| compound | symmetry | case | method | remark | result |
|---|---|---|---|---|---|
| Cr₇V(100) surface | No. 139 | thickness t = 6.0 Å | r2SCAN+rVV10 | - | density of states within about 0.2 eV of the Fermi level 1.069 states/eV per atom |
| LaCaS₂(110) surface | No. 123 | thickness t = 17.2 Å | r²SCAN | - | density of states within about 0.2 eV of the Fermi level 0.307 states/eV per atom |
| Bi₂SnBa₂(100) surface | No. 127 | thickness t = 8.4 Å | r²SCAN | doubtful | density of states within about 0.2 eV of the Fermi level 0.668 states/eV per atom |
| TiRh3 | Pm-3m | - | r²SCAN | - | density of states within about 0.2 eV of the Fermi level 0.858 states/eV per atom; mean Fermi velocity 4.267 10⁵ m/s |
| NiCo(101̄1) surface | No. 164 | thickness t = 8.2 Å | r²SCAN | - | density of states within about 0.2 eV of the Fermi level 1.004 states/eV per atom; spin polarisation near the Fermi level -73.14 %; largest spin moment on one atom 2.068 μB |
| Fe2MnGeN | I4/mcm | - | LDA | not the ground state | density of states within about 0.2 eV of the Fermi level 0.816 states/eV per atom; spin polarisation near the Fermi level 25.81 %; largest spin moment on one atom 1.728 μB |
| Ru₄YP₂(001) surface | No. 136 | thickness t = 7.5 Å | HSE12s | - | density of states within about 0.2 eV of the Fermi level 0.704 states/eV per atom |
| β-Cu₄Ti(001) surface | - | thickness t = 6.4 Å | r2SCAN+rVV10 | - | density of states within about 0.2 eV of the Fermi level 0.492 states/eV per atom |
| TiNiGe2 | P4/nmm | (100) surface, 11.0 Å film | HSE06 | - | density of states within about 0.2 eV of the Fermi level 0.455 states/eV per atom |
| Al₂GaCuIr₂Ti₃ | No. 38 | - | GGA-PBEsol | - | density of states within about 0.2 eV of the Fermi level 0.455 states/eV per atom; shear modulus (Hill average) 92.11 GPa; Young's modulus (Hill average) 235.7 GPa; Poisson's ratio (Hill average) 0.280; longitudinal speed of sound in a polycrystal 5.767 km/s; transverse speed of sound in a polycrystal 3.190 km/s |
| InPt₂La₂(100) surface | No. 127 | thickness t = 3.9 Å | r²SCAN | doubtful | density of states within about 0.2 eV of the Fermi level 0.906 states/eV per atom |
| GaHfSc₂ | - | (110)-oriented film, ~9 Å thick, indexed on the ordered crystal's axes, outermost Ga replaced by Pb | vdW-DF3-opt2 | - | density of states within about 0.2 eV of the Fermi level 1.091 states/eV per atom |
| PdNiCu2 | R-3m | (10-10) surface, 6.7 Å film | GGA-PBEsol | - | density of states within about 0.2 eV of the Fermi level 0.981 states/eV per atom; spin polarisation near the Fermi level -42.73 %; largest spin moment on one atom 0.619 μB |
| Ti₂C | - | (100)-oriented film, thickness ~10 Å, Cr replacing the outermost Ti atoms | HSE06 | - | density of states within about 0.2 eV of the Fermi level 0.296 states/eV per atom; spin polarisation near the Fermi level 20.16 %; largest spin moment on one atom 2.821 μB |
| Al₂Mn(010) surface | No. 70 | thickness t = 7.9 Å | HSE06 | - | density of states within about 0.2 eV of the Fermi level 0.318 states/eV per atom; spin polarisation near the Fermi level -30.89 %; largest spin moment on one atom 3.693 μB |
| TiMo3 | Immm | (010) surface, 8.8 Å film | BEEF-vdW | - | density of states within about 0.2 eV of the Fermi level 1.041 states/eV per atom |